{"compound": "a-Ga-Zn-O (cation ratio Ga:Zn = 2:1)", "system": "O atom (neighbours Ga at 1.84 Å (which has 4 O), Ga at 1.90 Å (4 O), Ga at 1.93 Å (4 O); 2.56 Å from the defect) at an O vacancy holding one H (charge +1; as H on metal; the missing O was bonded to 2 Ga and 1 Zn; nearest metals Ga at 1.9 Å, Zn at 2.0 Å, Ga at 2.5 Å, Ga at 2.5 Å and Zn at 3.5 Å)", "method": "r2SCAN meta-GGA", "remark": "such values missed their lab check; a learned potential made the glass; includes a lasting rearrangement of the glass", "C_Q (e²qQ/h) of ¹⁷O [MHz]": 5.58, "quadrupole asymmetry parameter η": 0.03}